Simulation summary

| compound | space group | case | method | mean magnitude of m_s(Gd) within atomic spheres, neglecting the 4f moments on Er [Bohr magnetons] |
|---|---|---|---|---|
| GdxEr1−xPdSi (x = 0.75) | Pmmn, No. 59 | random-alloy phase | DFT (r2SCAN) | 7.07 |